First-principles data

| formula | symmetry | case | functional | remark | dislocation binding energy for a Fermi level 0.23 eV above the valence band maximum, positive if attractive [eV] | dislocation binding energy for a Fermi level 0.73 eV above the valence band maximum, positive if attractive [eV] |
|---|---|---|---|---|---|---|
| Si (elemental silicon) | Fd-3m | tellurium on the silicon site at the undissociated 60° dislocation, Burgers vector 1/2⟨110⟩, line along ⟨110⟩, glide plane (111), core structure: glide set, with a 5/7 ring and its core atoms paired along the line, one defect per 15.4 Å of line | HSE06 on r2SCAN geometries | the same calculation in r2SCAN missed its lab check | 0.45 | 0.97 |